Simulation summary

wurtzite AlN [P63mc], Cr on Al's site, charge +2, spin 1/2, about Cs symmetry, nucleus: N with 1 Cr at 1.79 Å and 3 Al at 1.97 to 2.03 Å, 1.79 Å from the atom with the most spin by HSE06 → smallest-magnitude principal value of the ¹⁴N hyperfine tensor -0.50 MHz, principal component of A(¹⁴N) with the second-largest magnitude -6.72 MHz, ¹⁴N hyperfine A-tensor eigenvalue with the largest absolute value -7.99 MHz, core-polarization correction to the ¹⁴N Fermi-contact hyperfine coupling 2.33 MHz
wurtzite GaN [P63mc], Ca on Ga's site next to Sc on Ga's site, charge 0, spin 1/2, about C1 symmetry, nucleus: N with 3 Ga at 1.96 to 1.99 Å and 1 Ca at 2.25 Å, with the most spin by HSE06 → smallest-magnitude principal value of the ¹⁴N hyperfine tensor -7.47 MHz, principal component of A(¹⁴N) with the second-largest magnitude -7.53 MHz, ¹⁴N hyperfine A-tensor eigenvalue with the largest absolute value 101 MHz, core-polarization correction to the ¹⁴N Fermi-contact hyperfine coupling -36.9 MHz